| Compound | System | Functional | Remark | Interatomic distance from Te averaged over its first nearest neighbors (1NN) [Å] | Displacement of the Te atom from its ideal lattice site [Å] | Mean nearest-neighbour distance at the substitution site in the pristine host [Å] |
|---|---|---|---|---|---|---|
| hexagonal 2H-WS₂ (P63/mmc) with S sites 1% occupied by Te (3.7×10²⁰ dopants/cm³) | bulk layered crystal, periodic array of neutral dopants, at the undoped r2SCAN+rVV10 lattice, site symmetry 3m | r2SCAN+rVV10 | not checked against measurements | 2.692 | 0.37 | 2.409 |